DFT results

trigonal HgMnTiI6 (mercury manganese titanium iodide) (P312, trigonal) was studied in hybrid DFT (HSE06), where its theoretical smallest direct gap equals 0.23 eV.